Computed values

Mn in I4/mmm / DFT-LDA / net magnetic moment: 0.00 μB per atom
CoAl in P-6m2 / r2SCAN meta-GGA / net magnetic moment: 0.47 μB per atom